LDA predicts that hexagonal SrPtAs (space group P63/mmc, hexagonal) has an average DOS within approximately ±0.2 eV of the Fermi level of 0.679 states/eV per atom.